[ωB97X-D3(BJ)] transition state of the gas-phase abstraction Al(CH3CH(CH3)O)(CH3)2 + NH2 → Al(CH3CH(CH2)O)(CH3)2 + NH3, doublet path: bond-breaking C···H distance = 1.23 Å, Mayer bond order (MBO) of the C–H bond being broken = 0.66, length of the developing nitrogen–hydrogen bond = 1.41 Å, BO_Mayer(N–H) of the forming bond = 0.38
[RPBE on rescaled r2SCAN geometries] OsSi in Pm-3m, free-standing 0.57 nm diameter [100] nanowire, 6 atoms per repeat, as Os3Si3, 300 K, current along the wire (remark: not checked against measurements; functionals differ widely on its moments; its moments gain little, and may vanish with more k-points; very sensitive to the Fermi level): ballistic electrical conductance for a chemical potential shift of -0.2 eV = 2.60 G₀, ballistic electrical conductance for a chemical potential shift of -0.1 eV = 2.65 G₀, ballistic electrical conductance for a chemical potential shift of +0.1 eV = 4.82 G₀, ballistic electrical conductance for a chemical potential shift of +0.2 eV = 5.01 G₀